We ran ωB97M-V//ωB97X-D3(BJ) on FeH(CO)$_2$⁻(g) → Fe(CO)$_2$(g) + H⁻(g) (remark: not checked against measurements; the double hybrid and the other functionals disagree; unsure, as CCSD(T) disagrees; spin-contaminated) and found that its dissociation energy at 0 K is 3.21 eV.
We ran transition-state theory on rev-vdW-DF2//r²SCAN+rVV10 (no better than guessing on published processes) on the initial uptake of (ethylcyclopentadienyl)(pyrrolyl)ruthenium after the inhibitor bis(dimethylamino)dimethylsilane (100 Pa; a full layer wherever it stays) on clean Ru(0001) vs. amorphous SiO$_2$ with 4.1 OH/nm² (precursor at 10 Pa) (remark: this method missed its lab check on sticking probabilities; first steps on ideal surfaces, not a film's selectivity; one patch of a glass that a learned potential made; the slab has a lower form; this approach missed its lab check on selectivity; uptake on Ru(0001) may be too high; uptake on SiO2 is rough) and found that its log10 of the uptake rate on Ru(0001) over that on SiO2 (150 °C) is 2.1 and its log10 of the uptake rate on Ru(0001) over that on SiO2 (250 °C) is 0.7.
We ran DD-RSH-CAM on F substituting for Se in α-germanium monoselenide (remark: this method missed its lab check) and found that its highest stable charge is 1 e and its lowest stable charge is -1 e.
When a Zn atom (neighbours O at 1.88, 1.93, 1.98 and 2.32 Å; nearest metal In at 2.80 Å; 4.78 Å from the defect) at an O vacancy holding one H (charge 0; as H on metal; the missing O was bonded to 2 In and 2 Zn; nearest metals Zn at 1.7 Å, Zn at 1.7 Å, In at 2.7 Å, Ga at 3.0 Å and In at 3.2 Å) in amorphous InGaZnO$_4$ generated with a cooling rate of 270 K/ps is calculated with r²SCAN (remark: a learned potential made the glass; the structure isn't a minimum in HSE06; it may ionize in a larger cell; this form is never the stable one in HSE06), the net s spin on the atom (in its PAW sphere) is 0.000 electrons, the net p spin on the atom (in its PAW sphere) is 0.015 electrons and the net d spin on the atom (in its PAW sphere) is 0.027 electrons.
When an O vacancy (charge +1; the missing O was bonded to 4 Zn; nearest metals Zn at 1.8 Å, Zn at 2.1 Å, Zn at 2.3 Å, Zn at 2.5 Å and Zn at 3.4 Å) in gallium zinc oxide (amorphous, 1 Ga per 5 Zn) is calculated with HSE06 (remark: not checked against measurements; a learned potential made the glass), the energy relative to the mean of the two neighbouring charge states (positive if this form is never stable) is 0.53 eV.
We ran r²SCAN-D4/SMD//B3LYP-D4 on the aqueous cleavage of the Nb-N bond of NbO(OH)2-NHNbO(OH)2 (a cluster model of the oxidised surface of a nitride of Nb) by H2O2 (keeping its O-O bond) (3 further explicit waters, etchant at 1 mol/L, a path on which the metal first binds the new group) (remark: this method missed its lab check; in ωB97M-V/SMD it lies below a neighboring minimum, so is no barrier from that side; includes the metal's uptake of water; the metal may hold too few waters; forms with a further bridge, which can be much lower, were left out) and found that its Gibbs energy of the second transition state relative to the separated reactants (H transfer, 25 °C) is -56.2 kJ/mol.
We ran RPBE//rev-vdW-DF2 on adsorbed CN on the Co/Si-terminated (100) surface of CoSi (1.17 nm² cell) (remark: not checked against measurements) and found that its mean formation energy per adsorbate (0.9 per nm², against CH4(g), NH3(g) and H2(g)) is 2.73 eV, its mean formation energy per adsorbate (5.1 per nm², against CH4(g), NH3(g) and H2(g)) is 2.94 eV and its mean formation energy per adsorbate (6.8 per nm², against CH4(g), NH3(g) and H2(g)) is 3.02 eV.
When a surface Ru atom (bonded to H and 9 Ru, and to C of the adsorbate; 1.2 Å below the adsorbate-free surface's top heavy atom) beside intact adsorbed CH2 on Ru(0001) slab with an ordered (2×2) overlayer of O adatoms in threefold hcp positions (¼ monolayer) (coverage 0.99 per nm²) is calculated with PBEsol ΔSCF on r²SCAN+rVV10 geometries, the core-level Ru 3d5/2 binding energy (from the Fermi level, calibrated to one measured line) is 279.74 eV and the core-level Ru 3d5/2 binding-energy shift (relative to the substrate's own line) is -0.26 eV.